DFT results

Formula; Functional; Remark; Activation energy from the adsorbed reactant [eV]; Transition-state energy referenced to the vapour-phase reactant [eV]
the reaction Ir(CH2CHCHCH2)(Cp)* → Ir(Cp)* + CH2CHCHCH2* on Ir(100); optB88-vdW//rev-vdW-DF2; "the same calculation in rev-vdW-DF2 missed its lab check; the path may rise further; only an estimate, as no saddle converged"; 1.67; 0.23